T′-lanthanum cuprate, chlorine on the oxygen site (Cl_O) (4-fold site), 1/20 substitution by HSE06 -> ΔE_sub 1.32 eV